Computed values

r2SCAN meta-GGA run on triclinic ytterbium fluoride selenite (No. 2) finished: net magnetization = 0.0 μB/atom